DFT results

When BiGa2OF7 (Imm2) is calculated with DFT (r2SCAN), the enthalpy of formation is -2.61 eV/atom.
When cubic Li₄Si₃(BF₄)₄F₁₂ (I4̄3m, cubic) is calculated with DFT (r2SCAN), the enthalpy of formation is -3.23 eV/atom.
When rhombohedral CoNi₂Cu₂ (R3̄m, rhombohedral) is calculated with DFT (PBEsol), the enthalpy of formation is 0.01 eV/atom.
We ran DFT (r2SCAN) on monoclinic Ba₃Sc₂P₄ (C2/c, monoclinic) and found that its enthalpy of formation is -1.41 eV/atom.
We ran DFT (r2SCAN) on hexagonal MnBe₄Al (P6̄m2, hexagonal) and found that its enthalpy of formation is -0.18 eV/atom.
We ran DFT (r2SCAN) on tetragonal CoGa₂ (P4/mmm, tetragonal) and found that its enthalpy of formation is -0.16 eV/atom.
When triclinic AlVO₂(BO₃) (P1̄, triclinic) is calculated with r2SCAN+U, the enthalpy of formation is -2.82 eV/atom.
We ran r2SCAN+rVV10 on Zn2SnSiN4 (Pna21) and found that its enthalpy of formation is -0.55 eV/atom.